Ni1 Si3 Ta1 (space group #10) by HSE → D(E) averaged from about 0.2 eV below to about 0.2 eV above E_F 0.351 states/eV per atom
Cd3 Ru2 Y1 (space group #191), at 10 GPa by HSE → mean atomic volume 18.5 A^3/atom
In1 S2 Sb1 (space group #12), on the lattice of InSbSe2 by sX-LDA → theoretical smallest valence-to-conduction band gap at the same k-point 0.842 eV
Cl3 V1, atomically thin sheet, on the lattice of TiCl3 by LDA → magnetization M 0.50 μ_B/atom